Calculated properties

Task: estimate the DD-r2SCAN + one-dimensional multiphonon theory with HSE06 coupling result for W substituting for Al in AlN (total magnetic moment 3 μB for q = 0 and 4 μB for q = -1) (remark: the spin is unsure; depends on where the coupling is taken; such values missed their lab check badly, and real capture can be far faster).
Answer: direct multiphonon electron capture cross-section at 300 K, charge state 0 2.6e-17 cm²

Q: What does HSE06 + one-dimensional multiphonon theory give for Mn substituting for Y in cubic Y2O3 in Ia-3 (6-fold O-coordinated Y site, mean distance 2.28 Å, total magnetic moment 4 μB for q = +2 and 3 μB for q = +1) (remark: the same atoms are lower as another defect; the host also self-traps holes; such values missed their lab check badly, and real capture can be far faster)?
A: The direct NMP hole capture cross section, 300 K, charge state +1 is 7.2e-22 cm², the direct NMP hole capture cross section, 450 K, charge state +1 is 1.7e-20 cm², the hole capture coefficient Cp at 300 K by direct multiphonon capture, initial charge state +1 is 5e-15 cm³/s and the thermal activation energy of σp near 300 K, hole capture by the defect in charge state +1 is 0.23 eV.

Task: estimate the HISS + one-dimensional multiphonon theory with HSE06 coupling result for S on N's site next to Sn on Ga's site in wurtzite GaN in P63mc (net spin 0 μB at charge +2 and 1 μB at charge +1, in a metastable form at charge +2) (remark: the pair isn't bound at some charges; from an extrapolated curve; near or past the s-wave limit, so it only shows fast capture; such values missed their lab check badly, and real capture can be far faster).
Answer: direct multiphonon electron capture cross-section at 300 K, charge state +2 1.3e-12 cm²

Task: estimate the DD-r2SCAN + one-dimensional multiphonon theory with HSE06 coupling result for La substituting for Hf in ZrHfO4 in Pc (total magnetic moment 1 μB for q = 0 and 0 μB for q = -1) (remark: the same atoms are lower as another defect; the host also self-traps holes; from an extrapolated curve; near or past the s-wave limit, so it only shows fast capture; such values missed their lab check badly, and real capture can be far faster).
Answer: direct NMP hole capture cross section, 300 K, charge state -1 4.8e-13 cm²

Task: estimate the DD-r2SCAN + one-dimensional multiphonon theory with HSE06 coupling result for N on O's site next to N on O's site in monoclinic HfO2 in P21/c (on the O site with 3 Hf neighbours at a mean 2.08 Å and the O site with 3 Hf neighbours at a mean 2.08 Å, net spin 2 μB at charge +2 and 1 μB at charge +1) (remark: the spin is unsure; the host also self-traps holes; such values missed their lab check badly, and real capture can be far faster).
Answer: direct NMP hole capture cross section, 300 K, charge state +1 2.1e-23 cm²

Q: What does HISS + one-dimensional multiphonon theory with HSE06 coupling give for N on As's site next to a vacancy of As in zinc-blende GaAs in F-43m (net spin 0 μB at charge +1 and 1 μB at charge 0) (remark: one charge is never the lowest (negative U); from an extrapolated curve; such values missed their lab check badly, and real capture can be far faster)?
A: The direct multiphonon electron capture cross-section at 300 K, charge state +1 is 2.4e-13 cm².

Q: What does HISS + one-dimensional multiphonon theory with HSE06 coupling give for Pt substituting for Al in sapphire (Al2O3) (total magnetic moment 1 μB for q = 0 and 2 μB for q = -1) (remark: other routes probably dominate; depends on where the coupling is taken; such values missed their lab check badly, and real capture can be far faster)?
A: The direct multiphonon electron capture cross-section at 300 K, charge state 0 is 9e-23 cm².

Task: estimate the HSE06 + one-dimensional multiphonon theory result for Sn substituting for Zn in ZnSe (total magnetic moment 0 μB for q = +2 and 1 μB for q = +1) (remark: other routes probably dominate; such values missed their lab check badly, and real capture can be far faster).
Answer: direct NMP hole capture cross section, 300 K, charge state +1 8e-24 cm², direct NMP hole capture cross section, 450 K, charge state +1 2e-22 cm², hole capture coefficient Cp at 300 K by direct multiphonon capture, initial charge state +1 9.8e-17 cm³/s and thermal activation energy of σp near 300 K, hole capture by the defect in charge state +1 0.22 eV

Task: estimate the HSE06 + one-dimensional multiphonon theory result for vanadium (V, which isn't a vacancy) on Si's site next to a vacancy of C in 4H-SiC in P63mc (on the hexagonal site of C and the hexagonal site of Si, net spin 1 μB at charge 0 and 0 μB at charge -1) (remark: the spin is unsure; a lower electronic state was found; the carrier changes its orbital on the way; such values missed their lab check badly, and real capture can be far faster).
Answer: direct multiphonon electron capture cross-section at 300 K, charge state 0 1.2e-19 cm², direct multiphonon electron capture cross-section at 150 K, charge state 0 5.2e-20 cm², direct multiphonon electron capture cross-section at 450 K, charge state 0 2.8e-19 cm², direct multiphonon electron capture coefficient at 300 K for the defect in charge state 0 2.3e-12 cm³/s and activation energy of the electron capture cross-section near 300 K, charge state 0 0.05 eV

Q: What does DD-r2SCAN + one-dimensional multiphonon theory with HSE06 coupling give for interstitial C in monoclinic ZrO2 in P21/c (net spin 1 μB at charge +3 and 0 μB at charge +2, in a metastable form at charge +2) (remark: one charge is never the lowest (negative U); the host also self-traps holes; the repulsion is overstated; such values missed their lab check badly, and real capture can be far faster)?
A: The direct NMP hole capture cross section, 300 K, charge state +2 is 5e-21 cm².

Q: What does HISS + one-dimensional multiphonon theory with HSE06 coupling give for Sb substituting for Ga in monoclinic Ga2O3 (6-fold O-coordinated Ga site, mean distance 2.00 Å, total magnetic moment 1 μB for q = +1 and 0 μB for q = 0) (remark: one charge is never the lowest (negative U); from an extrapolated curve; near or past the s-wave limit, so it only shows fast capture; such values missed their lab check badly, and real capture can be far faster)?
A: The direct multiphonon electron capture cross-section at 300 K, charge state +1 is 3.1e-12 cm².

Task: estimate the HISS + one-dimensional multiphonon theory with HSE06 coupling result for a vacancy of N next to interstitial H in β-Si3N4 in P63/m (on the N site with 3 Si neighbours at a mean 1.74 Å, net spin 1 μB at charge -1 and 0 μB at charge -2, in a metastable form at charge -2) (remark: one charge is never the lowest (negative U); such values missed their lab check badly, and real capture can be far faster).
Answer: direct multiphonon electron capture cross-section at 300 K, charge state -1 4.6e-20 cm²

Task: estimate the r2SCAN + one-dimensional multiphonon theory with HSE06 coupling result for Os substituting for Ti in rutile TiO2 (total magnetic moment 2 μB for q = 0 and 1 μB for q = -1) (remark: depends on the cell's size; the host also self-traps holes; other routes probably dominate; such values missed their lab check badly, and real capture can be far faster).
Answer: direct NMP hole capture cross section, 300 K, charge state -1 3.5e-24 cm²

Task: estimate the HISS + one-dimensional multiphonon theory with HSE06 coupling result for Tc on Ge's site in rutile GeO2 in P42/mnm (net spin 1 μB at charge +2 and 2 μB at charge +1) (remark: such values missed their lab check badly, and real capture can be far faster).
Answer: direct NMP hole capture cross section, 300 K, charge state +1 1.3e-18 cm²

Q: What does HISS + one-dimensional multiphonon theory with HSE06 coupling give for Ge substituting for La in hexagonal La2O3 in P-3m1 (total spin moment of 1 μB in the 0 charge state and 0 μB in the -1 charge state, with a metastable structure in the -1 charge state) (remark: one charge is never the lowest (negative U); one vibration describes it poorly; the host also self-traps holes; other routes probably dominate; such values missed their lab check badly, and real capture can be far faster)?
A: The direct NMP hole capture cross section, 300 K, charge state -1 is 4.4e-21 cm².

Task: estimate the DD-r2SCAN + one-dimensional multiphonon theory with HSE06 coupling result for a pair made of a Te substitutional and a Bi substitutional in Si (total magnetic moment 1 μB for q = +2 and 0 μB for q = +1) (remark: one charge is never the lowest (negative U); it has rearranged away from the named sites; the pair isn't bound at some charges; such values missed their lab check badly, and real capture can be far faster).
Answer: direct NMP hole capture cross section, 300 K, charge state +1 2.3e-17 cm²

Task: estimate the HISS + one-dimensional multiphonon theory with HSE06 coupling result for Ca on In's site in bixbyite In2O3 in Ia-3 (on the In site with 6 O neighbours at a mean 2.18 Å, net spin 1 μB at charge 0 and 0 μB at charge -1) (remark: the same atoms are lower as another defect; such values missed their lab check badly, and real capture can be far faster).
Answer: direct multiphonon electron capture cross-section at 300 K, charge state 0 3e-18 cm²

Q: What does HISS + one-dimensional multiphonon theory with HSE06 coupling give for a pair made of a P substitutional and an As substitutional in Ge (total spin moment of 1 μB in the +1 charge state and 0 μB in the 0 charge state, with a metastable structure in the 0 charge state) (remark: the pair isn't bound at some charges; from an extrapolated curve; other routes probably dominate; such values missed their lab check badly, and real capture can be far faster)?
A: The direct multiphonon electron capture cross-section at 300 K, charge state +1 is 2.2e-15 cm².

Task: estimate the DD-r2SCAN + one-dimensional multiphonon theory with HSE06 coupling result for a pair made of a vacant Zn site and N substituting for O in ZnO (total magnetic moment 2 μB for q = -1 and 1 μB for q = -2) (remark: one charge is never the lowest (negative U); from an extrapolated curve; other routes probably dominate; depends on where the coupling is taken; such values missed their lab check badly, and real capture can be far faster).
Answer: direct NMP hole capture cross section, 300 K, charge state -2 3.8e-20 cm²

Q: What does DD-r2SCAN + one-dimensional multiphonon theory with HSE06 coupling give for Al on Ga's site next to a vacancy of Zn in InGaZnO4 in P2/m (with its cations ordered, net spin 1 μB at charge -1 and 0 μB at charge -2) (remark: one charge is never the lowest (negative U); the carrier changes its orbital on the way; such values missed their lab check badly, and real capture can be far faster)?
A: The direct multiphonon electron capture cross-section at 300 K, charge state -1 is 1.7e-19 cm².

Task: estimate the r2SCAN + one-dimensional multiphonon theory with HSE06 coupling result for Ti substituting for Ga in GaP (total magnetic moment 0 μB for q = +1 and 1 μB for q = 0) (remark: other routes probably dominate; depends on where the coupling is taken; such values missed their lab check badly, and real capture can be far faster).
Answer: direct NMP hole capture cross section, 300 K, charge state 0 6.8e-23 cm²

Q: What does DD-r2SCAN + one-dimensional multiphonon theory with HSE06 coupling give for O on N's site in Si2N2O in Cmc21 (net spin 0 μB at charge -1 and 1 μB at charge -2, in a metastable form at charge -1) (remark: one charge is never the lowest (negative U); such values missed their lab check badly, and real capture can be far faster)?
A: The direct multiphonon electron capture cross-section at 300 K, charge state -1 is 4.9e-20 cm².

Task: estimate the DD-r2SCAN + one-dimensional multiphonon theory with HSE06 coupling result for a vacancy of O in ZrSiO4 in I41/amd (net spin 1 μB at charge +1 and 0 μB at charge 0) (remark: one charge is never the lowest (negative U); other routes probably dominate; such values missed their lab check badly, and real capture can be far faster).
Answer: direct multiphonon electron capture cross-section at 300 K, charge state +1 7.9e-24 cm²

Task: estimate the HSE06 + one-dimensional multiphonon theory result for Cu on Al's site in rhombohedral LaAlO3 in R-3c (net spin 1 μB at charge +1 and 2 μB at charge 0) (remark: from an extrapolated curve; such values missed their lab check badly, and real capture can be far faster).
Answer: direct NMP hole capture cross section, 300 K, charge state 0 5.7e-17 cm², direct NMP hole capture cross section, 150 K, charge state 0 2.3e-17 cm², direct NMP hole capture cross section, 450 K, charge state 0 1.1e-16 cm², hole capture coefficient Cp at 300 K by direct multiphonon capture, initial charge state 0 4.1e-10 cm³/s and thermal activation energy of σp near 300 K, hole capture by the defect in charge state 0 0.04 eV